DFT results

compound & symmetry & case & method & remark & result \\
\hline
dinickel silicide & Pnma & interstitial antimony diffusion, lattice parameters b < a < c & PBEsol on r2SCAN geometries & not checked against measurements; the whole cell distorts, so it may depend on the cell's size & diffusion barrier along [010] 2.06 eV; barrier to long-range 3D migration 2.27 eV; solution energy at the highest saddle point, relative to bulk Sb 7.50 eV \\
niobium diboride & P6/mmm & indium diffusion by exchange with a vacancy, occupying the Nb lattice site, associated with a missing Nb atom & RPBE on r2SCAN geometries & not checked against measurements; activation energies built on it missed their lab check & E_m in the (001) plane 5.47 eV; upper bound on the 3D migration barrier 7.85 eV; maximum saddle-point energy of the dopant-moving jumps, with the lowest dopant–vacancy pair as zero 0.86 eV \\
diffusion of the interstitial H in bulk rock-salt TiN & - & - & RPBE & not checked against measurements & activation energy for migration 0.37 eV \\
fcc platinum & - & silver–vacancy pair moving on the platinum sublattice, path: the lowest for long-range travel & RPBE & - & migration energy barrier 1.08 eV \\
diffusion of the pair of substitutional Cl and a vacancy on Al sites along the Σ5 (310)[001] symmetric tilt grain boundary in L12 Al3Sc & - & - & RPBE & not checked against measurements; may depend on the cell's width & diffusion barrier along [1-30] 2.14 eV; migration barrier along the easiest direction, referenced to bulk -0.09 eV; migration barrier in the easiest direction minus the bulk's, plus the segregation energy -2.20 eV \\
zirconium & P6_3/mmc & interstitial manganese diffusion & optB86b-vdW on r2SCAN geometries & not checked against measurements; activation energies built on it missed their lab check & diffusion barrier along [001] 0.34 eV; barrier to long-range 3D migration 0.34 eV \\
Mo2C & Pbcn & Sb migration by the vacancy mechanism, on Mo's site, paired with a vacancy of Mo, axes a < c < b & RPBE on r2SCAN geometries & not checked against measurements; activation energies built on it missed their lab check & diffusion barrier along [100] 4.05 eV; upper bound on the migration barrier within the (010) plane 4.14 eV; upper bound on the 3D migration barrier 4.17 eV; maximum saddle-point energy of the dopant-moving jumps, with the lowest dopant–vacancy pair as zero 3.81 eV \\
nickel monoaluminide & Pm-3m & tin diffusion by exchange with a vacancy, starting from an Sn_Ni–V_Ni pair, whose minimum-energy arrangement puts Sn on the Al sublattice & PBEsol on r2SCAN geometries & not checked against measurements; an upper bound; activation energies built on it missed their lab check & barrier to long-range 3D migration 2.55 eV; maximum saddle-point energy of the dopant-moving jumps, with the lowest dopant–vacancy pair as zero 1.33 eV \\
vanadium nitride & P-6m2 & bismuth diffusion by exchange with a vacancy, occupying the N lattice site, associated with a missing N atom & PBEsol on r2SCAN geometries & not checked against measurements; a structure wasn't relaxed in its final electronic state; an upper bound; activation energies built on it missed their lab check & barrier to long-range 3D migration 4.31 eV; maximum saddle-point energy of the dopant-moving jumps, with the lowest dopant–vacancy pair as zero 1.71 eV \\
diffusion of the interstitial Cu along the Σ5 (210)[001] symmetric tilt grain boundary in rock-salt ZrN & - & - & r2SCAN meta-GGA & not checked against measurements & diffusion barrier along [001] 0.96 eV; diffusion barrier along [1-20] 4.76 eV; migration barrier along the easiest direction, referenced to bulk 0.20 eV; migration barrier in the easiest direction minus the bulk's, plus the segregation energy -7.35 eV \\
niobium nitride & P-6m2 & interstitial manganese diffusion & optB86b-vdW on r2SCAN geometries & not checked against measurements & barrier to long-range 3D migration 2.82 eV; solution energy at the highest saddle point, relative to bulk Mn 9.44 eV \\
tungsten & Pm-3n & nickel diffusion by exchange with a vacancy, occupying the W lattice site, associated with a missing W atom & optB86b-vdW on r2SCAN geometries & not checked against measurements & E_m in the (001) plane 2.79 eV; upper bound on the 3D migration barrier 2.81 eV; maximum saddle-point energy of the dopant-moving jumps, with the lowest dopant–vacancy pair as zero 2.70 eV; vacancy–solute binding energy, positive for attraction 0.11 eV \\